Simulation summary

| Formula | Space group | System | Functional | Remark | Result |
|---|---|---|---|---|---|
| MgHfSb (magnesium hafnium antimonide) | P4/nmm | - | rev-vdW-DF2 | - | heat of formation -0.45 eV/atom |
| HgMn₂SeTe₂ | Cm | - | r2SCAN+rVV10 | not the ground state | calculated band gap 0.44 eV |
| ZnMoN₂ (zinc molybdenum nitride) | P6₃/mmc | biaxially strained by -0.75% in the (10-10) plane | PET-MAD-S 1.6+D3(BJ) (machine-learned potential) | - | volume 9.5 Å3/atom |
| CdHgTe₂ (cadmium mercury telluride) | P-4m2 | - | PET-OMat-S (machine-learned potential) | - | average lattice thermal conductivity at room temperature 1.583 W/m-K; κ_ph(300 K) perpendicular to the c axis 1.678 W/m-K; lattice thermal conductivity in the c direction at room temperature 1.392 W/m-K; average κ_L at room temperature (isotopically pure) 1.589 W/m-K |
| Zr-Ti-Co-Al compound ZrTiCo₆Al₄ | I4/mmm | - | optB88-vdW | - | magnetization M 0.18 Bohr magnetons per atom |
| TaMn4Ru | F-43m | - | HSE06 hybrid DFT | - | lowest optical-branch frequency at the BZ center (negative for an imaginary mode) 154.2 cm⁻¹ |
| GeRh₄SiTi₂ | Cmmm | - | HSE06 hybrid DFT | - | volume 13.7 Å3/atom |
| KAgH₂ (potassium silver hydride) | C2/m | - | HSE06 hybrid DFT | - | lowest optical-branch frequency at the BZ center (negative for an imaginary mode) 29.39 cm⁻¹ |